Simulation summary

We ran LDA on neutral interstitial bismuth (Biᵢ) in BaPd₂Bi₃ (R3̄m, no. 166) (supercell of 24 atoms) and found that its electronic DOS in a window of about ±0.4 eV centered on the Fermi energy is 0.347 states/eV per atom.

When a neutral silicon-on-aluminum antisite (Si_Al) in LaAl₂Si₂ (I4/mmm, no. 139) (supercell of 45 atoms) is calculated with r²SCAN, the electronic DOS in a window of about ±0.4 eV centered on the Fermi energy is 0.490 states/eV per atom.

When a substitutional lead impurity at the magnesium site (Pb_Mg) in Mg₂PdAu₆ (C2/m, no. 12) (1 of 8 replaced) is calculated with optPBE-vdW, the electronic DOS in a window of about ±0.4 eV centered on the Fermi energy is 0.294 states/eV per atom.

When a neutral Mn-on-Sc antisite in Sc3Zr3MnAs2 (P31m) (27-atom cell) is calculated with HSE12s, the electronic DOS in a window of about ±0.4 eV centered on the Fermi energy is 0.638 states/eV per atom, the spin polarization near the Fermi level is 25.98 %, the net spin magnetic moment per cell is 8.928 Bohr magnetons and the maximum site-projected spin moment is 4.465 Bohr magnetons.

When Ti substituting for Ta (site 2 of 2) in HfTaNbC3 (P4mm) (1 in 8) is calculated with PBEsol, the electronic DOS in a window of about ±0.4 eV centered on the Fermi energy is 0.298 states/eV per atom.

We ran HSE06 on a substitutional nitrogen impurity at the oxygen site (N_O) (next to 1 Ti and 2 W) in HfWTi₂O₈ (P4̄m2, no. 115) (12.5% N doping) and found that its electronic DOS in a window of about ±0.4 eV centered on the Fermi energy is 0.239 states/eV per atom.

We ran HSE06 on a neutral H interstitial in Pt3Te8 (R-3) (33-atom cell) and found that its electronic DOS in a window of about ±0.4 eV centered on the Fermi energy is 0.335 states/eV per atom.

We ran WC on RuPt₃Cu₂Al₂ (Fmmm, no. 69) and found that its electronic DOS in a window of about ±0.4 eV centered on the Fermi energy is 0.467 states/eV per atom.

We ran optPBE-vdW on a substitutional aluminum impurity at the tin site (Al_Sn) in Ti₃Sn (Pm3̄m, no. 221) (1 of 8 replaced) and found that its electronic DOS in a window of about ±0.4 eV centered on the Fermi energy is 1.499 states/eV per atom.

We ran r2SCAN+D3(BJ) on a substitutional scandium impurity at the molybdenum site (Sc_Mo) (site 2 of 2) in WTiMo₂S₈ (Pmm2, no. 25) (1 of 4 replaced) and found that its electronic DOS in a window of about ±0.4 eV centered on the Fermi energy is 0.250 states/eV per atom.

When a neutral carbon interstitial defect (Cᵢ) in Y₈GeSe₃S₃ (R3̄m, no. 166) (supercell of 30 atoms) is calculated with r²SCAN, the electronic DOS in a window of about ±0.4 eV centered on the Fermi energy is 0.369 states/eV per atom.

When a substitutional aluminum impurity at the gallium site (Al_Ga) in V₅Ga₂Si (I4/mcm, no. 140) (25% Al doping) is calculated with HSE06, the electronic DOS in a window of about ±0.4 eV centered on the Fermi energy is 0.402 states/eV per atom.

When Al substituting for Co (site 2 of 3) in Ti2Co3Sn2 (R3m) (1 in 12) is calculated with r²SCAN, the electronic DOS in a window of about ±0.4 eV centered on the Fermi energy is 0.269 states/eV per atom, the spin polarization near the Fermi level is 42.30 %, the net spin magnetic moment per cell is 8 Bohr magnetons and the maximum site-projected spin moment is 1.487 Bohr magnetons.

When Ir substituting for V in alpha-Cu3V2O8 (P-1) (1 in 4) is calculated with PBEsol (remark: doubtful: the moment doesn't fit the electron count, so bands are partly filled on this k-mesh), the electronic DOS in a window of about ±0.4 eV centered on the Fermi energy is 0.439 states/eV per atom, the spin polarization near the Fermi level is -8.37 %, the net spin magnetic moment per cell is 1.184 Bohr magnetons and the maximum site-projected spin moment is 0.475 Bohr magnetons.

When a substitutional gallium impurity at the zinc site (Ga_Zn) in Ba₂CuZnO₄ (P4/mmm, no. 123) (1 of 4 replaced) is calculated with r²SCAN, the electronic DOS in a window of about ±0.4 eV centered on the Fermi energy is 0.188 states/eV per atom.

We ran rSCAN on a substitutional zinc impurity at the aluminum site (Zn_Al) (site 2 of 11) in Ti₅Al₁₁ (Pmm2, no. 25) (9.09% Zn doping) and found that its electronic DOS in a window of about ±0.4 eV centered on the Fermi energy is 0.708 states/eV per atom.

When a neutral Cr vacancy in TaWCr4 (F-43m) (24-atom cell) is calculated with PBEsol, the electronic DOS in a window of about ±0.4 eV centered on the Fermi energy is 1.084 states/eV per atom.

When Zn₃Al₅ (R3̄m, no. 166) is calculated with HSE06, the electronic DOS in a window of about ±0.4 eV centered on the Fermi energy is 0.284 states/eV per atom and the maximum phonon frequency at Γ (simulation cell) is 333.1 cm^-1.

We ran r²SCAN on a neutral iron-on-cobalt antisite (Fe_Co) in Fe₃RhCo₂ (P4/mmm, no. 123) (supercell of 24 atoms) and found that its electronic DOS in a window of about ±0.4 eV centered on the Fermi energy is 0.487 states/eV per atom, its spin polarization near the Fermi level is -47.96 %, its net spin magnetic moment per cell is 56.44 Bohr magnetons and its maximum site-projected spin moment is 3.269 Bohr magnetons.

We ran M11-L on Zr₂WTiTe₈ (C2/m, no. 12) and found that its electronic DOS in a window of about ±0.4 eV centered on the Fermi energy is 0.582 states/eV per atom.

We ran r2SCAN+SOC on TaW₂ (P6₃/mmc, no. 194) and found that its electronic DOS in a window of about ±0.4 eV centered on the Fermi energy is 0.718 states/eV per atom.

When a neutral titanium-on-manganese antisite (Ti_Mn) in TiMo₂Mn (F4̄3m, no. 216) (supercell of 32 atoms) is calculated with r²SCAN, the electronic DOS in a window of about ±0.4 eV centered on the Fermi energy is 0.726 states/eV per atom.

We ran HSE06 on a substitutional indium impurity at the palladium site (In_Pd) (site 2 of 3) in Zr₃Pd₄ (R3̄, no. 148) (1 of 16 replaced) and found that its electronic DOS in a window of about ±0.4 eV centered on the Fermi energy is 0.538 states/eV per atom.

When Sn substituting for Al in La4AgZn2Al (R-3m) (1 in 4) is calculated with LDA, the electronic DOS in a window of about ±0.4 eV centered on the Fermi energy is 0.931 states/eV per atom.